Computed values

We ran an optimally tuned hybrid (PBE-based) on tetragonal In1 Na1 Te4 Zn2 (I-42m) and found that its short-range HFX fraction α_SR (tuned) is 34.5 % and its WF spread Ω for the orbital used to tune the hybrid is 3.27 Å². When tetragonal Ge1 N2 O1 Zn2 (I-4m2) is calculated with a fit to the RPA's screening (on r2SCAN's bands), the inverse screening radius is 1.42 Å⁻¹. When orthorhombic Na1 O32 Sc1 Ti15 (Pmm2) (gap: HSE06, wavelength: 589, thickness: 500) is calculated with r2SCAN with independent particles and HSE06's gap, at 589 nm, the real part of the refractive index at 589 nm (provided the direct gap exceeds the photon energy) is 2.03 and the birefringence at 589 nm (if below the direct band gap) is 0.408. When monoclinic Ga1 In1 Mg1 N4 Sn1 (Pc) is calculated with r2SCANh, the ε_s is 10.1. When monoclinic Ag2 Te17 (20-1) (C2) is calculated with r2SCAN+rVV10, the VBM depth below vacuum is 4.51 eV. We ran r2SCAN+rVV10 on monoclinic Ag1 Cs2 In3 Te6 (C2/c) and found that its formation enthalpy is -0.72 eV/atom. We ran r2SCAN+U on tetragonal F1 Mo1 O2 (I4/m) (temperature: 300) (remark: without scattering by spins) and found that its largest eigenvalue of κ_lat (r2SCAN+U, phonon BTE, T = 300 K) is 5.86 W/m-K, its average κ_L at 300 K without isotope scattering (r2SCAN+U, phonon BTE) is 3.73 W/m-K, its κ_L along a at 300 K (BTE, r2SCAN+U) is 2.62 W/m-K, its lattice contribution to the thermal conductivity along b at 300 K (Peierls–Boltzmann equation, r2SCAN with a Hubbard U correction) is 2.62 W/m-K and its κ_L along c at 300 K (r2SCAN+U, phonon BTE) is 5.86 W/m-K. When cubic Ca2 In1 Tl1 (Fm-3m) is calculated with DFT-r2SCAN, the calculated density is 5.80 g cm⁻³, the decomposition energy ΔE_d (compound minus competing phases) is 6 meV atom⁻¹, the cohesive energy is 2.71 eV/atom and the density of states at the Fermi level is 0.43 per eV per atom. Experiment gives H1 K1 (Fm-3m) a density of 1.47 g/cm³ (B1) and a cohesive energy of 88 kcal/mol. When cubic H1 K1 (Fm-3m) is calculated with DFT-r2SCAN, the calculated density is 1.47 g cm⁻³, the decomposition energy ΔE_d (compound minus competing phases) is -90 meV atom⁻¹ and the cohesive energy is 1.88 eV/atom. When tetragonal Nb4 O5 V1 (P4mm) is calculated with r2SCAN+U, the bulk elastic modulus is 227 GPa. When monoclinic Cd2 Hg1 Sb4 Zn1 (Pc) is calculated with DFT-HSE06, the calculated minimum direct band gap is 0.64 eV and the calculated density is 7.17 g cm⁻³. We ran r2SCAN+rVV10 on Sr2BiBr (R-3m) and found that its formation enthalpy is -1.59 eV/atom. When cubic Au2 B1 Zr4 (Fd-3m) is calculated with DFT-PBEsol, the shear modulus of elasticity is 39 GPa and the modulus of elasticity is 108 GPa. Experimentally, B1 Li1 Mg1 N2 (tetragonal) has a density of 1.81 g/cm³ (X-ray density). When tetragonal B1 Li1 Mg1 N2 (I-4m2) is calculated with rev-vdW-DF2, the calculated density is 1.83 g cm⁻³ and the decomposition energy ΔE_d (compound minus competing phases) is 1 meV atom⁻¹. When monoclinic Al6 Ba3 O16 Si2 (C2) is calculated with DFT-HSE06, the calculated energy gap is 5.96 eV. When orthorhombic B4 Ba3 Be4 O21 Si4 (Pmn2_1) is calculated with G₀W₀@r2SCAN (with r2SCAN's spin-orbit coupling added), the calculated min. direct gap (G0W0, incl. SOC) is 9.56 eV and the calculated G0W0+SOC direct–fundamental gap difference is 0.06 eV.